amorphous phase of CaMgSi₂O₆, reaction Ca-O + H2 → Ca-H + H-O of one molecule with one Ca-O bond, at one 2.45 Å bond picked for a low product, with the attacked Ca bonded to 5 O, and the leaving O to 1 Si, 1 Mg and 1 Ca at angles of 98° and 137° to the bond, at the transition state / r2SCAN+rVV10 (remark: a learned potential made the glass; other bonds change too) / imaginary vibrational frequency with the remaining glass atoms frozen: 312 1/cm / Ca···O separation of the attacked centre and the leaving atom: 3.46 angstrom / distance between the attacked Ca and the attacking H of the molecule: 2.20 angstrom / distance between the attacking H of the molecule and the transferred H: 1.56 angstrom / O(leaving)–H(transferred) distance: 1.00 angstrom